At the r2SCAN+rVV10 level, rutile TiO2 with 2 Al for Ti and 1 Mo for Ti in 8 formula units (lowest arrangement found, stress-free, space group Imm2) (remark: not checked against measurements; another form of the cell is lower in this method; functionals give different space groups) shows a largest molybdenum shift from the ideal position of 0.17 Å.